r2SCAN run on 180° domain boundary on (10-10) in wurtzite CuI, zigzag IDB*, +3% biaxial strain in the c-plane (remark: not checked against measurements; the functionals may have ended in unlike forms of the wall) finished: wall energy = 47.7 mJ/m²
HSE06 on r2SCAN+rVV10 geometries run on (010) 180° DW in polar Pca21-phase HfO2, wall locally of Pbca type (tetragonal component reversed, polar layers in register), lattice strain -1.5% along a and 0% along b, transverse to the polar axis (remark: not checked against measurements) finished: wall energy = -35.6 mJ/m², barrier for the whole wall to move one step (with oxygen staying in its cation tetrahedron) = 496.0 mJ/m²
HSE06 on r2SCAN+rVV10 geometries run on (010) 180° DW in polar Pca21-phase ZrO2, wall locally of Pbca type (tetragonal component reversed, polar layers in register), lattice strain 0% along a and -3% along b, transverse to the polar axis (remark: not checked against measurements) finished: wall energy = -44 mJ/m²
LDA on r2SCAN+rVV10 geometries run on 180° domain boundary on (10-10) in wurtzite CdSe, zigzag IDB*, -3% biaxial strain in the c-plane (remark: not checked against measurements; the cell's two walls may interact; the functionals may have ended in unlike forms of the wall) finished: wall energy = 138.5 mJ/m²
r2SCAN on r2SCAN+rVV10 geometries run on (010) 180° DW in polar Pca21-phase Zr0.875Ce0.125O2, tetragonal distortion pattern preserved across the wall, polar layers aligned, single random configuration of 216 sites (remark: not checked against measurements; the walls aren't all flat) finished: wall energy = 177 mJ/m²